{"formula": "an O vacancy near the interface of SiO2 on Si(001) (model 3)", "case": "0.1 Å into the amorphous SiO2 from interface 1, total charge +1, reaction: Si-H-Si → Si-Si + H on a nearby anion", "xc": "HISS + transition-state theory with a kT/h prefactor", "remark": "one path at one site in one model; more than one step, with one saddle converged; not checked against measurements", "base-10 logarithm of the zero-point-corrected forward rate in s⁻¹ at 125 °C": -12.3, "base-10 logarithm of the zero-point-corrected forward rate in s⁻¹ at 400 °C": -1.8, "log10 k_r (s⁻¹, ZPE-corrected, T = 125 °C)": -1.4, "log10 k_r (s⁻¹, ZPE-corrected, T = 400 °C)": 4.7}
{"formula": "Si₂Ge≡Si• defect at the SiO₂/Si₀.₅Ge₀.₅(001) interface, Si₀.₅Ge₀.₅ pseudomorphic to Si", "case": "0.8 Å into the Si0.5Ge0.5 from interface 2, total charge 0, reaction: Si-H + HF → Si-F + H2", "xc": "HSE06 + transition-state theory with a kT/h prefactor", "remark": "one path at one site in one model; the reactants have a lower arrangement; not checked against measurements", "base-10 logarithm of the zero-point-corrected forward rate in s⁻¹ at 125 °C": -4.4, "base-10 logarithm of the zero-point-corrected forward rate in s⁻¹ at 400 °C": 2.9}